DFT results

At the transition-state theory on r2SCAN+rVV10 level, (cyclopentadienyl)tris(dimethylamido)hafnium adsorbed on a full inhibitor layer of methanethiol (bound by MeSH + OH* → CH3S* + H2O; 3.3 per nm²), less one molecule per cell, on amorphous HfO₂ with 6.7 OH per 100 Å² of surface (1.19 nm² slab cell, gas phase at 10 Pa) (remark: not checked against measurements; one patch of a glass that a learned potential made; with estimated vibrations) shows a log10(equilibrium coverage) of the molecularly adsorbed species at 250 °C, as a fraction of sites and with reactions neglected of -4.2.